The reaction SiH4(g) + Cl* → SiH3* + HCl(g) (exchange with a surface group; the two bonds swap partners) at a surface Si atom on Cl/Si(110) (1.25 nm² cell) was studied in ωB97M-V//r2SCAN+rVV10 (remark: not checked against measurements; includes the strain of a crowded layer), where its adsorption energy before reaction (negative if bound) equals -0.19 eV, its reaction energy (from the separated reactants to the separated products) equals 0.61 eV, its reaction energy (from the separated reactants to the adsorbed products, before desorption) equals 0.42 eV and its desorption energy of the gaseous product equals 0.19 eV.
The reaction O-SiMe3* + Sn(NMe2)4 → O-Sn(NMe2)3* + SiMe3(NMe2) (inhibitor's displacement; following O-H* + SiMe3(NMe2) → O-SiMe3* + HNMe2; the grafted Si is bonded to one O of the surface) on α-cristobalite SiO2(101) with 4.9 Q3 silanols (single Si-OH) per nm² (1.63 nm² cell) was studied in RPBE//r2SCAN+rVV10 (remark: not checked against measurements), where its adsorption energy before reaction (negative if bound) equals 0.15 eV, its reaction energy (from the separated reactants to the separated products) equals 0.16 eV, its reaction energy (from the separated reactants to the separated products, at the best site found) equals 0.09 eV and its reaction energy (from the separated reactants to the adsorbed products, before desorption) equals 2.30 eV.
Within r2SCAN+rVV10, the reaction SiH3CH3(g) → SiH2CH3* + H* (dissociative adsorption) at the two atoms of one dimer (bare Si and bare Si) on clean Si0.5Ge0.5(001)-2×1, strained to the lattice of Si (−2.0%) (2.36 nm² cell) (remark: not checked against measurements; one random arrangement of the alloy) is found to have an adsorption energy before reaction (negative if bound) of -0.52 eV and a reaction energy (from the separated reactants to the product) of -2.30 eV.